| Crystal | Symmetry | Case | Theory | Surface energy [J/m2] |
|---|---|---|---|---|
| Ga2Y4O(10-1) surface | P21/m | - | r2SCAN meta-GGA | 0.98 |
| AlHf4C2(011) surface | Cmcm | - | r2SCAN meta-GGA | 2.26 |
| NaIn2Ga | P4/mmm | (212) surface | DFT (PBEsol) | 0.41 |
| Ga4HgSb4Te(510) surface | Cm | - | r2SCAN+rVV10 | 0.58 |
| CdRh3B(110) surface | Pm-3m | - | r2SCAN meta-GGA | 1.93 |
| Nb2O14S3(001) surface | Pna21 | - | r2SCAN+rVV10 | 0.34 |
| chalcopyrite SnZnP2(100) surface | I-42d | - | r2SCAN meta-GGA | 0.83 |
| Ho2Re2C3 | C2/m | (20-1) surface | r2SCAN meta-GGA | 2.30 |